Compound  System  Method  Remark  Quadrupole coupling C_Q of ¹¹⁵In [MHz]
amorphous InGaZnO4 with a low mass density of 5.53 g cm⁻³  In atom (bonded to 5 O and 1 H; to 6 O without the defect; 2.19 Å from the defect) at an O vacancy holding two H (charge 0; as two H on metals; the missing O was bonded to 1 In and 2 Ga; nearest metals Ga at 1.6 Å, In at 2.2 Å, Ga at 2.5 Å, Zn at 2.9 Å and Ga at 3.6 Å)  HSE06 on r2SCAN geometries  such values missed their lab check, which had only other elements; a learned potential made the glass  305